Computed values

Compound; Symmetry; System; Functional; Remark; Surface energy [J/m²]
HfAsP (100); P4/nmm, tetragonal; 7.2 Å thick; hybrid DFT (HSE06); doubtful: it includes the strain energy of another functional's geometry; 1.55
Ta₅Mo₄ (110); I4/mmm, tetragonal; 13.6 Å thick; r²SCAN+SOC; doubtful: it includes the strain energy of another functional's geometry; 2.80
Y₅PtZn₄ (101); P4/mmm, tetragonal; 6.9 Å thick; DFT (PBEsol); -; 1.34
ordered In₀.₄Al₀.₆N (100); C2, monoclinic; 3.6 Å thick; PET-OMat-S (machine-learned potential); -; 1.95
Ti₃Co (100); Imm2, orthorhombic; 5.7 Å thick; DFT (r2SCAN); doubtful: it includes the strain energy of another functional's geometry; 2.14
m-hafnium(IV) oxide (100); -; 15.1 Å thick; r²SCAN+SOC; doubtful: it includes the strain energy of another functional's geometry; 1.92
Ti₃MoSi₄ (010); Cmc2₁, orthorhombic; 9.9 Å thick; WC; doubtful: it includes the strain energy of another functional's geometry; 2.64
LaScSe₂ (112̄0); R3̄m, rhombohedral; 15.9 Å thick; r²SCAN+D3(BJ)+SOC; doubtful: it includes the strain energy of another functional's geometry; 1.11
VMo (010); Pmmn, orthorhombic; 13.0 Å thick; r²SCAN+SOC; doubtful: it includes the strain energy of another functional's geometry; 2.91
Pt3Ag2; I4/mmm; (110) surface, 3.9 Å film; DFT (PBEsol); -; 1.85
Ba₂PdPH (010); P2₁/m, monoclinic; 8.8 Å thick; PET-OMAD-S (machine-learned potential); -; 0.60
ordered PbS₀.₅Se₀.₅ (001); I4₁/amd, tetragonal; 9.0 Å thick; hybrid DFT (HSE06); -; 0.24